Crystal & Symmetry & Method & Remark & Result \\
\hline
Ag3SbSe2S2 & #5 & HSE06 with spin–orbit coupling & - & Seebeck coefficient at zero doping and 600 K with 1/τ(E) ∝ DOS(E) -856 μV/K; Seebeck coefficient at zero doping and 900 K with 1/τ(E) ∝ DOS(E) -592 μV/K \\
KZnAs & #194 & r²SCAN with spin–orbit coupling & The undoped crystal's own electrons and holes change the coefficient by 10 μV/K or more up to 10¹⁸ per cm³ at 900 K, and the second set's often at heavier doping and lower temperature too. Those values hang on the gap, and on giving electrons and holes the same relaxation time. r2SCAN usually makes a gap too narrow. HSE06 gives these bands a gap of 1.15 eV & Seebeck coefficient at zero doping and 600 K with 1/τ(E) ∝ DOS(E) -689 μV/K; Seebeck coefficient at zero doping and 900 K with 1/τ(E) ∝ DOS(E) -469 μV/K \\
AgP3Se6 & #5 & HSE06 with spin–orbit coupling & - & Seebeck coefficient at zero doping and 900 K with 1/τ(E) ∝ DOS(E) 233 μV/K \\
wurtzite BAs & - & HSE06 with spin–orbit coupling & - & Seebeck coefficient at zero doping and 900 K with 1/τ(E) ∝ DOS(E) 606 μV/K \\
CaLaON & #123 & r²SCAN with spin–orbit coupling & The undoped crystal's own electrons and holes change the coefficient by 10 μV/K or more up to 10¹⁹ per cm³ at 600 K and up to 10²⁰ at 900 K, and the second set's often at heavier doping and lower temperature too. Those values, of which some even have their sign reversed, hang on the gap, and on giving electrons and holes the same relaxation time. r2SCAN usually makes a gap too narrow. HSE06 gives these bands a gap of 0.90 eV & Seebeck coefficient at zero doping and 300 K with 1/τ(E) ∝ DOS(E) -277 μV/K; Seebeck coefficient at zero doping and 600 K with 1/τ(E) ∝ DOS(E) -205 μV/K; Seebeck coefficient at zero doping and 900 K with 1/τ(E) ∝ DOS(E) -166 μV/K \\
Ba2SrAl2As4 & #12 & HSE06 with spin–orbit coupling & - & Seebeck coefficient at zero doping and 600 K with 1/τ(E) ∝ DOS(E) -567 μV/K; Seebeck coefficient at zero doping and 900 K with 1/τ(E) ∝ DOS(E) -402 μV/K \\
NaSrP & #189 & r²SCAN with spin–orbit coupling & - & Seebeck coefficient at zero doping and 900 K with 1/τ(E) ∝ DOS(E) -846 μV/K \\
TiMo2Se4S2 & #156 & r²SCAN with spin–orbit coupling & The undoped crystal's own electrons and holes change the coefficient by 10 μV/K or more up to 10²⁰ per cm³ at 300 K, up to 10²⁰ at 600 K and up to 10²¹ at 900 K, and the second set's often at heavier doping and lower temperature too. Those values, of which some even have their sign reversed, hang on the overlap, and on giving electrons and holes the same relaxation time. r2SCAN can close a real gap. HSE06 gives these bands a gap of 0.05 eV & Seebeck coefficient at zero doping and 300 K with 1/τ(E) ∝ DOS(E) 89 μV/K; Seebeck coefficient at zero doping and 600 K with 1/τ(E) ∝ DOS(E) 57 μV/K; Seebeck coefficient at zero doping and 900 K with 1/τ(E) ∝ DOS(E) 49 μV/K \\
InI & #63 & HSE06 with spin–orbit coupling & - & Seebeck coefficient at zero doping and 900 K with 1/τ(E) ∝ DOS(E) -285 μV/K \\
Ba3Bi2TeO9 & #165 & r²SCAN with spin–orbit coupling & - & Seebeck coefficient at zero doping and 900 K with 1/τ(E) ∝ DOS(E) -936 μV/K \\
SnO & Pca21 & r²SCAN with spin–orbit coupling & - & Seebeck coefficient at zero doping and 900 K with 1/τ(E) ∝ DOS(E) -384 μV/K \\
As2Te2S & #2 & r²SCAN with spin–orbit coupling & The undoped crystal's own electrons and holes change the coefficient by 10 μV/K or more up to 10¹⁹ per cm³ at 600 K and up to 10²⁰ at 900 K, and the second set's often at heavier doping and lower temperature too. Those values, of which some even have their sign reversed, hang on the gap, and on giving electrons and holes the same relaxation time. r2SCAN usually makes a gap too narrow. HSE06 gives these bands a gap of 0.74 eV & Seebeck coefficient at zero doping and 300 K with 1/τ(E) ∝ DOS(E) -574 μV/K; Seebeck coefficient at zero doping and 600 K with 1/τ(E) ∝ DOS(E) -308 μV/K; Seebeck coefficient at zero doping and 900 K with 1/τ(E) ∝ DOS(E) -249 μV/K \\
Al2GeSe & #122 & HSE06 with spin–orbit coupling & - & Seebeck coefficient at zero doping and 900 K with 1/τ(E) ∝ DOS(E) -927 μV/K \\
Mg6Sn2Si & #71 & r²SCAN with spin–orbit coupling & The undoped crystal's own electrons and holes change the coefficient by 10 μV/K or more up to 10¹⁸ per cm³ at 300 K, up to 10¹⁹ at 600 K and up to 10²⁰ at 900 K, and the second set's often at heavier doping and lower temperature too. Those values, of which some even have their sign reversed, hang on the gap, and on giving electrons and holes the same relaxation time. r2SCAN usually makes a gap too narrow. HSE06 gives these bands a gap of 0.26 eV & Seebeck coefficient at zero doping and 300 K with 1/τ(E) ∝ DOS(E) 76 μV/K; Seebeck coefficient at zero doping and 600 K with 1/τ(E) ∝ DOS(E) 17 μV/K; Seebeck coefficient at zero doping and 900 K with 1/τ(E) ∝ DOS(E) -16 μV/K \\
SrAg2SnSe4 & #23 & HSE06 with spin–orbit coupling & - & Seebeck coefficient at zero doping and 300 K with 1/τ(E) ∝ DOS(E) -421 μV/K; Seebeck coefficient at zero doping and 600 K with 1/τ(E) ∝ DOS(E) -212 μV/K; Seebeck coefficient at zero doping and 900 K with 1/τ(E) ∝ DOS(E) -119 μV/K \\
AgCoS2 & #166 & HSE06 with spin–orbit coupling & - & Seebeck coefficient at zero doping and 600 K with 1/τ(E) ∝ DOS(E) 15 μV/K; Seebeck coefficient at zero doping and 900 K with 1/τ(E) ∝ DOS(E) -21 μV/K \\
PbSn3Te4 & #221 & HSE06 with spin–orbit coupling & - & Seebeck coefficient at zero doping and 300 K with 1/τ(E) ∝ DOS(E) 32 μV/K; Seebeck coefficient at zero doping and 600 K with 1/τ(E) ∝ DOS(E) 16 μV/K; Seebeck coefficient at zero doping and 900 K with 1/τ(E) ∝ DOS(E) 16 μV/K \\
Ag2Al2Te3Se & #5 & r²SCAN with spin–orbit coupling & - & Seebeck coefficient at zero doping and 900 K with 1/τ(E) ∝ DOS(E) -859 μV/K \\
BaSrTe2 & #166 & r²SCAN with spin–orbit coupling & - & Seebeck coefficient at zero doping and 900 K with 1/τ(E) ∝ DOS(E) -295 μV/K \\
Y2CH2 & P-3m1 & HSE06 with spin–orbit coupling & - & Seebeck coefficient at zero doping and 300 K with 1/τ(E) ∝ DOS(E) 88 μV/K; Seebeck coefficient at zero doping and 600 K with 1/τ(E) ∝ DOS(E) 81 μV/K; Seebeck coefficient at zero doping and 900 K with 1/τ(E) ∝ DOS(E) 67 μV/K \\
AgBi2S3Cl & P21/m & r²SCAN with spin–orbit coupling & The undoped crystal's own electrons and holes change the coefficient by 10 μV/K or more up to 10¹⁸ per cm³ at 600 K and up to 10¹⁹ at 900 K, and the second set's often at heavier doping and lower temperature too. Those values hang on the gap, and on giving electrons and holes the same relaxation time. r2SCAN usually makes a gap too narrow. HSE06 gives these bands a gap of 1.16 eV & Seebeck coefficient at zero doping and 600 K with 1/τ(E) ∝ DOS(E) -550 μV/K; Seebeck coefficient at zero doping and 900 K with 1/τ(E) ∝ DOS(E) -323 μV/K \\
Rb2SiAs2 & #72 & r²SCAN with spin–orbit coupling & - & Seebeck coefficient at zero doping and 900 K with 1/τ(E) ∝ DOS(E) 121 μV/K \\
Ag2CdSiTe3S & Cm & r²SCAN with spin–orbit coupling & The undoped crystal's own electrons and holes change the coefficient by 10 μV/K or more up to 10¹⁹ per cm³ at 900 K, and the second set's often at heavier doping and lower temperature too. Those values hang on the gap, and on giving electrons and holes the same relaxation time. r2SCAN usually makes a gap too narrow. HSE06 gives these bands a gap of 1.13 eV & Seebeck coefficient at zero doping and 600 K with 1/τ(E) ∝ DOS(E) -580 μV/K; Seebeck coefficient at zero doping and 900 K with 1/τ(E) ∝ DOS(E) -382 μV/K \\
anti-Ruddlesden-Popper Sr4Sb2O & I4/mmm & HSE06 with spin–orbit coupling & - & Seebeck coefficient at zero doping and 900 K with 1/τ(E) ∝ DOS(E) -612 μV/K \\
CuNb3O8 & #14 & HSE06 with spin–orbit coupling & The electrons are so heavy that they may hop rather than move in bands, which the calculation assumes & Seebeck coefficient at zero doping and 900 K with 1/τ(E) ∝ DOS(E) -646 μV/K \\
HfRh3B & #221 & r²SCAN with spin–orbit coupling & The undoped crystal's own electrons and holes change the coefficient by 10 μV/K or more up to 10²⁰ per cm³ at 300 K, up to 10²¹ at 600 K and up to 10²¹ at 900 K, and the second set's often at heavier doping and lower temperature too. Those values, of which some even have their sign reversed, hang on the gap, and on giving electrons and holes the same relaxation time. r2SCAN usually makes a gap too narrow. HSE06 gives these bands a gap of 0.11 eV & Seebeck coefficient at zero doping and 300 K with 1/τ(E) ∝ DOS(E) -140 μV/K; Seebeck coefficient at zero doping and 600 K with 1/τ(E) ∝ DOS(E) -95 μV/K; Seebeck coefficient at zero doping and 900 K with 1/τ(E) ∝ DOS(E) -73 μV/K \\
Cs2U2O7 & #12 & r²SCAN with spin–orbit coupling & The undoped crystal's own electrons and holes change the coefficient by 10 μV/K or more up to 10¹⁸ per cm³ at 900 K, and the second set's often at heavier doping and lower temperature too. Those values hang on the gap, and on giving electrons and holes the same relaxation time. r2SCAN usually makes a gap too narrow. HSE06 gives these bands a gap of 2.96 eV & Seebeck coefficient at zero doping and 900 K with 1/τ(E) ∝ DOS(E) 228 μV/K \\
AuAsSe & #29 & r²SCAN with spin–orbit coupling & The undoped crystal's own electrons and holes change the coefficient by 10 μV/K or more up to 10¹⁹ per cm³ at 600 K and up to 10¹⁹ at 900 K, and the second set's often at heavier doping and lower temperature too. Those values, of which some even have their sign reversed, hang on the gap, and on giving electrons and holes the same relaxation time. r2SCAN usually makes a gap too narrow. HSE06 gives these bands a gap of 0.71 eV & Seebeck coefficient at zero doping and 300 K with 1/τ(E) ∝ DOS(E) -582 μV/K; Seebeck coefficient at zero doping and 600 K with 1/τ(E) ∝ DOS(E) -318 μV/K; Seebeck coefficient at zero doping and 900 K with 1/τ(E) ∝ DOS(E) -212 μV/K \\
Bi2TeS5 & #63 & r²SCAN with spin–orbit coupling & The undoped crystal's own electrons and holes change the coefficient by 10 μV/K or more up to 10¹⁹ per cm³ at 600 K and up to 10²⁰ at 900 K, and the second set's often at heavier doping and lower temperature too. Those values, of which some even have their sign reversed, hang on the gap, and on giving electrons and holes the same relaxation time. r2SCAN usually makes a gap too narrow. HSE06 gives these bands a gap of 0.59 eV & Seebeck coefficient at zero doping and 300 K with 1/τ(E) ∝ DOS(E) -623 μV/K; Seebeck coefficient at zero doping and 600 K with 1/τ(E) ∝ DOS(E) -374 μV/K; Seebeck coefficient at zero doping and 900 K with 1/τ(E) ∝ DOS(E) -272 μV/K \\
GeTeSe & #71 & r²SCAN with spin–orbit coupling & The undoped crystal's own electrons and holes change the coefficient by 10 μV/K or more up to 10²¹ per cm³ at 300 K, up to 10²¹ at 600 K and up to 10²¹ at 900 K, and the second set's often at heavier doping and lower temperature too. Those values hang on the overlap, and on giving electrons and holes the same relaxation time. r2SCAN can close a real gap & Seebeck coefficient at zero doping and 300 K with 1/τ(E) ∝ DOS(E) 8 μV/K; Seebeck coefficient at zero doping and 600 K with 1/τ(E) ∝ DOS(E) 22 μV/K; Seebeck coefficient at zero doping and 900 K with 1/τ(E) ∝ DOS(E) 26 μV/K \\
B4 ZnO & - & r²SCAN with spin–orbit coupling & The undoped crystal's own electrons and holes change the coefficient by 10 μV/K or more up to 10¹⁸ per cm³ at 900 K, and the second set's often at heavier doping and lower temperature too. Those values hang on the gap, and on giving electrons and holes the same relaxation time. r2SCAN usually makes a gap too narrow. HSE06 gives these bands a gap of 2.52 eV & Seebeck coefficient at zero doping and 900 K with 1/τ(E) ∝ DOS(E) -659 μV/K \\
LiAg3O2 & Ibam & r²SCAN with spin–orbit coupling & The undoped crystal's own electrons and holes change the coefficient by 10 μV/K or more up to 10¹⁸ per cm³ at 900 K, and the second set's often at heavier doping and lower temperature too. Those values hang on the gap, and on giving electrons and holes the same relaxation time. r2SCAN usually makes a gap too narrow. HSE06 gives these bands a gap of 1.83 eV & Seebeck coefficient at zero doping and 600 K with 1/τ(E) ∝ DOS(E) -38 μV/K; Seebeck coefficient at zero doping and 900 K with 1/τ(E) ∝ DOS(E) -266 μV/K \\